DFT results

When BaPtO3 in P6_3mc, hexagonal is calculated with r2SCAN, the ΔEf is -1.74 eV per atom.